DFT results

[HSE06] ordered Hf₀.₅Zr₀.₅O₂ (Pc), (La_Hf–W_Hf) defect complex, an ordered alloy, in its lowest form at each charge (remark: the supercell may bias an open shell's anisotropy; it may have changed its form; not checked against measurements): (+1/0) charge transition level above the VBM at +1.5% hydrostatic volume change = 3.281 eV, (+1/0) charge transition level above the VBM at +2% biaxial strain in the (001) plane = 3.455 eV